| compound | space group | system | method | remark | relative formation energy of F (most stable site = 0) under extreme Cu-rich conditions, at which a native defect forms at no energy cost [eV] | relative formation energy of F (most stable site = 0) under extreme Al-rich conditions, at which a native defect forms at no energy cost [eV] | ΔEf relative to the most stable F site (midpoint chemical potentials) [eV] |
|---|---|---|---|---|---|---|---|
| CuAl | #12 | F(i)–Vac(Cu) complex, vacancy at the 2a Wyckoff position of Cu, unit cell with β = 125° | DFT (r2SCAN) | not checked against measurements; a lower pair with a displaced host atom isn't counted | 0.10 | 0.10 | 0.10 |